First-principles data

DFT (r2SCAN) gives TaKO$_{3}$ [Pm$\bar{3}$m] (cubic perovskite, ideal tensile test along [110], cell free to relax under zero stress in the other components) (remark: run without spin, though a magnetic state lies lower at the highest stress; past the first instability in r2SCAN) a distance between the K-O neighbours that the load stretches most (at 30% tensile strain) of 3.668 Å, a distance between the K-O neighbours that the load stretches most (at 32.5% tensile strain) of 3.739 Å, a distance between the K-O neighbours that the load stretches most (at 35% tensile strain) of 3.809 Å, a distance between the K-O neighbours that the load stretches most (at 37.5% tensile strain) of 3.880 Å, a distance between the K-O neighbours that the load stretches most (at 40% tensile strain) of 3.950 Å and a distance between the K-O neighbours that the load stretches most (at 42.5% tensile strain) of 4.021 Å.